| compound | symmetry | system | theory | remark | workfunction [eV] |
|---|---|---|---|---|---|
| Ni3Co2 | I4/mmm | (110) surface, 6.9 Å thick | r²SCAN | - | 4.70 |
| GaPd7As2 | I4/mmm | (100) surface, 3.9 Å thick | HSE06 | - | 4.74 |
| ordered MoSSe0.5Te0.5 | - | As substituting for S (site 2 of 2) in a sheet, dopant: As, 25% | PBEsol | doubtful | 4.90 |
| YMg2As2 | P-3m1 | (10-11) surface, 13.1 Å thick | optB88-vdW | - | 2.82 |
| GaZn2Ti3 | Cmmm | (100) surface, 4.0 Å thick | HSE06 | - | 3.80 |
| Ga3RuCa2 | P6_3/mmc | (10-10) surface, 14.2 Å thick | r²SCAN | - | 2.64 |
| VNb2C2 | C2/m | (001) surface, 5.5 Å thick | PBEsol | - | 3.35 |
| Zn4Rh2Y | P4_2/mnm | (100) surface, 3.7 Å thick | HSE06 | - | 3.95 |
| AlCu5Co | R3m | (11-20) surface, 6.4 Å thick | PBEsol | - | 4.45 |
| PdAu2Zn2 | R-3m | (0001) surface, 9.5 Å film | PBEsol | doubtful | 4.64 |
| Pt2La2Ca | P4/mbm | (100) surface, 11.9 Å thick | HSE06 | - | 2.74 |
| Cu5Ni2Pt | I4/mmm | (100) surface, 3.6 Å thick | r²SCAN | doubtful | 4.93 |
| Ru2HoSi2 | I4/mmm | (100) surface, 4.1 Å thick | PBEsol+SOC | - | 4.36 |
| Ni3K2Se4 | Fddd | (010) surface, 7.8 Å thick | PBEsol | - | 4.14 |
| Hf2Se (dihafnium selenide) | - | (0001)-oriented slab, thickness ≈ 12 Å, Ti substituted for the outermost Hf | r²SCAN | - | 3.74 |
| MgNiIn | Pnma | (010) surface, 10.7 Å film | PBEsol | - | 4.02 |